Calculated properties

- Rb5N2I4 in P2/m: r2SCAN+rVV10 electron effective mass along the b axis 1.8 m_0, effective electron mass at 9° to the c direction 9.6 m_0, electron eff. mass (9° off the (100) normal) 45 m_0
- BaRh2Zn in R3m: r²SCAN EFG Vzz (Ba) -15.8 ×10²¹ V/m², barium electric field gradient (EFG) asymmetry parameter 0.00, Ba quadrupolar coupling constant CQ (absolute value) 90.4 MHz, highest zero-field quadrupole resonance frequency of the Ba nuclei 45.2 MHz, EFG Vzz (Zn) 11.0 ×10²¹ V/m², zinc electric field gradient (EFG) asymmetry parameter 0.00
- r-BS in R-3m: r2SCAN+SOC spin splitting ΔEVB 0.00 meV, spin-splitting coefficient αVB 0.00 eV Å, conduction-band spin splitting Δc 0.00 meV, CB spin-splitting coefficient α 0.00 eV Å
- FePd4Ag2 in R-3m: r²SCAN ħω_p 5.28 eV, RMS Fermi velocity 5.23 ×10⁵ m/s, λ × ρ0 9.92 ×10⁻¹⁶ Ω m², plasma frequency along the direction where it is lowest 3.30 eV, largest intraband plasma frequency 6.03 eV, resistivity × MFP along the best axis 7.59 ×10⁻¹⁶ Ω m²
- Y5AgGa4 in P4/mmm: r²SCAN bare Drude plasma energy 3.01 eV, smallest eigenvalue of the unscreened plasma frequency tensor 1.89 eV, energy of the lowest-lying plasmon 13.24 eV, plasmonic figure of merit −ε′/ε″ at 633 nm 0.11, solar absorptance of an opaque sample 40 %, daylight transmittance of a 10 nm film 18 %
- Ti6RhAu in Pm-3: r²SCAN real part of the dielectric function at 633 nm -11, imaginary part of the dielectric function at 633 nm 24
- La2Pd6Ge in R-3m: r²SCAN (remark: metallic, and in good metals electrons carry most of the heat) bulk-to-shear modulus ratio 3.38, vl 4.20 km/s, transverse acoustic velocity 1.94 km/s, average speed of sound 2.18 km/s, characteristic Debye temperature Θ 243 K, minimum lattice thermal conductivity κ_min 0.63 W/(m·K)
- ScCu2As2 in P-3m1: r²SCAN N_3d(EF) of Sc in states/(eV·Sc atom) 0.32, N_3d(EF) of Cu in states/(eV·Cu atom) 0.26, N_4s(EF) of As in states/(eV·As atom) 0.015, N_4p(EF) of As in states/(eV·As atom) 0.51
- MnFeB2 in Pmn21: r²SCAN elastic constant C44 171 GPa, elastic constant C55 207 GPa, elastic constant C66 205 GPa
- CsNaYCl5 in C2/c: r2SCAN+rVV10 mh* along b 4.0 m_0, hole effective mass at 2° from the a axis 4.1 m_0
- fibrous red P in P-1: r2SCAN+rVV10 bulk elastic modulus 21 GPa; vs expt.: P (black, Cmce): bulk modulus = 30.4 GPa (298 K, isothermal)
- ScFe4Ge6 in Fmm2: r²SCAN mean net atomic charge of Sc from Bader analysis 1.61 e, mean net atomic charge of Fe from Bader analysis -0.20 e, mean net atomic charge of Ge from Bader analysis -0.14 e
- In5Se5Br in Pmn21: r2SCAN+rVV10 In 5s orbital occupancy per atom 1.2, indium 5s band centre (filled states only, valence band top at zero) -5.02 eV, In 5p orbital occupancy per atom 1.5, Se 4p orbital occupancy per atom 4.5, selenium 4p band centre (filled states only, valence band top at zero) -2.84 eV, Br 4p orbital occupancy per atom 5.4
- AlZrSbO6 in P42nm: r²SCAN Zr quadrupolar coupling constant CQ (absolute value) 36.1 MHz, highest zero-field quadrupole resonance frequency of the Zr nuclei 10.6 MHz, EFG Vzz (Sb) -4.57 ×10²¹ V/m², antimony electric field gradient (EFG) asymmetry parameter 0.24, Sb quadrupolar coupling constant CQ (absolute value) 60.0 MHz, highest zero-field quadrupole resonance frequency of the Sb nuclei 17.8 MHz
- Ni3GeS4 in C2: HSE calculated energy band gap 1.01 eV
- Mn5O9F in P1: r2SCAN+U+rVV10 calculated energy band gap 0.86 eV
- CsGd2CuS4 in Cmcm: r2SCAN+rVV10 Gd quadrupolar coupling constant CQ (absolute value) 79.2 MHz, highest zero-field quadrupole resonance frequency of the Gd nuclei 39.6 MHz, EFG Vzz (Cu) -2.92 ×10²¹ V/m², copper electric field gradient (EFG) asymmetry parameter 0.38, Cu quadrupolar coupling constant CQ (absolute value) 15.5 MHz, highest zero-field quadrupole resonance frequency of the Cu nuclei 7.94 MHz
- C14H14CdCl2N2O in P-1: r2SCAN+rVV10 conduction-band density-of-states effective mass 8.2 m_0, electron effective density of states (Nc) at 300 K 5.9e+20 per cm³, energy offset of the second conduction band from the first 0.11 eV, hole effective mass mh* 3.3 m_0, density of states effective mass of holes 4.4 m_0, NV (300 K) 2.3e+20 per cm³
- NbMn3Rh4 in P4/mmm: r²SCAN intensity reflection coefficient at 450 nm 57 %, intensity reflection coefficient at 550 nm 54 %, intensity reflection coefficient at 633 nm 58 %, intensity reflection coefficient at 650 nm 59 %
- Rb2CuRhCl6 in Fm-3m: HSE calculated direct gap Eg^dir 2.05 eV, calculated fundamental gap including spin–orbit effects 1.46 eV
- Na3Sr3AlAs4 in P63mc: r2SCAN+rVV10 mean net atomic charge of Na from Bader analysis 0.81 e, mean net atomic charge of Sr from Bader analysis 1.39 e, mean net atomic charge of Al from Bader analysis 1.92 e, mean net atomic charge of As from Bader analysis -2.13 e
- V3Fe in P4/mmm: r²SCAN bare Drude plasma energy 5.52 eV, smallest eigenvalue of the unscreened plasma frequency tensor 5.01 eV, energy of the lowest-lying plasmon 10.99 eV, plasmonic figure of merit −ε′/ε″ at 633 nm 0.05, solar absorptance of an opaque sample 38 %, daylight transmittance of a 10 nm film 19 %
- FePdSbO6 in P-31c: HSE calculated direct gap Eg^dir 2.82 eV, calculated fundamental gap including spin–orbit effects 2.76 eV
- MgPt6Bi in P4/mmm: r²SCAN DOS at the Fermi level 0.52 per eV per atom
- Mo5Pt3 in Cmmm: r²SCAN calculated fundamental gap including spin–orbit effects 0.00 eV
- Ra2La2NiW2O12 in R-3m: r2SCAN+U ab-plane effective electron mass 1.9 m_0, electron m* (∥ c) 11 m_0
- Sc2ZrRu3 in P-3m1: r²SCAN CIELAB lightness L* 74, CIE 1976 a* coordinate -1, b* (CIELAB color) 4, C*ab 4
- AgGaGeS4 in P1: r²SCAN ΔE_hull 14 meV/atom, energy of cohesion 3.58 eV per atom, crystal density 3.90 g/cc; vs expt.: AgGaGeS4 (orthorhombic, Fdd2): density = 3.9726 g/cm³ (X-ray density)
- C8H10FeO4 in P-1: r2SCAN+rVV10 formation energy -0.49 eV per atom
- Y3Ag4AsS8 in R-3m: r2SCAN shifted to the HSE06 gap calculated excess of the optical onset over the energy gap 0.42 eV, lowest photon energy with direct absorption coefficient α_dir ≥ 10 μm⁻¹ 2.35 eV, direct contribution to the absorption coefficient at 589 nm 4.5 per μm, maximum theoretical PV efficiency for a 0.5-micrometer-thick absorber (direct absorption only) 21.8 %
- Zr3Ti in P63/mmc: r²SCAN interband part of Im ε(ω) at a photon energy of 3 eV 15, interband part of Im ε(ω) at a photon energy of 5 eV 8.1
- Ta5NbPt2 in P-4m2: r²SCAN calculated energy band gap 0.00 eV